Computed values

Rh-on-Rh(111) thermal ALD with Rh[MeC(NMe)2](CO)₂ and NH₃ half-cycles (doses: 10 Pa for 2 s then 100 Pa for 10 s, with 5 s purges, Me-amd: N,N'-dimethylacetamidinate) was studied in a mean-field microkinetic model on RPBE//rev-vdW-DF2 (worse than guessing on published processes) (remark: this model missed its lab check; the model has no sink for the precursor's carbon, so any that stays limits growth; self-limited growth, with solid C favoured; not yet steady; growth that counts as self-limited may still rise with the dose), where its net GPC (Rh, 200 °C) equals 0.25 atoms/nm² and its net GPC (Rh, 300 °C) equals 1.2 atoms/nm².